Calculations on the etch step (*O)3Si(OH) + HF(g) → (*O)3SiF + H2O(g) (HF replacing OH) on amorphous SiO2 with 2.1 OSiMe3 and 2.1 OH per nm² (at the Si that starts bonded to O at 1.60, O at 1.61, O at 1.62 and O at 1.65 Å, whose 1.62 Å bond breaks, 1.45 nm² cell) with r2SCAN+rVV10 (remark: not checked against measurements; one patch of a glass that a learned potential made; one site of one small amorphous model) yield an adsorption energy before reaction (negative if bound) of -0.57 eV, a reaction energy (from the separated reactants to the separated products) of -0.15 eV, a reaction energy (from the separated reactants to the adsorbed products, before desorption) of -0.76 eV and a desorption energy of the gaseous product of 0.61 eV.

With HSE06-D3(BJ)//r2SCAN+rVV10 with a ωB97M-V cluster correction, we obtain for the etch step (*O)2(*SiCl)SiCl + HCl(g) → (*O)(*SiCl)SiCl2 + *OH (HCl breaking the Si-O back bond; O inserted in two of its back bonds) on Cl/Si(100)-(2×1) with Cl-Si-Si-Cl dimers (simulation box with 1.18 nm² in-plane area) (remark: not checked against measurements) an adsorption energy before reaction (negative if bound) of -0.16 eV and a reaction energy (from the separated reactants to the product) of 0.36 eV.